First-principles data

formula  system  functional  remark  result
Al(CH<sub>3</sub>CH(CH<sub>2</sub>)CH<sub>3</sub>)2(Me-amd)* → Al(CH<sub>3</sub>CH(CH<sub>2</sub>)CH<sub>3</sub>)2* + Me-amd* on the Al/Rh-terminated RhAl(110) surface  Me-amd: N,N'-dimethylacetamidinate  rev-vdW-DF2  this method puts whole depositions too far uphill  energy of reaction with all species adsorbed separately -0.13 eV
non-crystalline Si<sub>3</sub>N<sub>4</sub> with 4.3 surface NH<sub>2</sub> and 4.3 surface NH per square nanometer  reaction N-H* + MoCl5 → N-MoCl4* + HCl at a full inhibitor layer of CF3C2H4SH (bound by CF3C2H4SH + NH2* → C3H4SF3* + NH3; 3.4 per nm²), 1.16 nm² cell  rev-vdW-DF2//r2SCAN+rVV10  not checked against measurements; its edge-sharing tetrahedra may be unusually reactive; one patch of a glass that a learned potential made; the separated products may be too high; the slab has a lower form  overall energy change of reaction from isolated reactants to isolated products 0.36 eV